We ran PBE0-D3(BJ)//ωB97X-D3(BJ) on the gas-phase dissociation SOF3 → SOF2 + F (remark: not checked against measurements) and found that its ΔE_diss(0 K) is 1.09 eV.
We ran PBE0-D3(BJ)//ωB97X-D3(BJ) on the dissociation of Mo(CF₃)F₅ into Mo(CF₃)F₄ and F in the gas phase (remark: not checked against measurements) and found that its ΔE_diss(0 K) is 3.36 eV.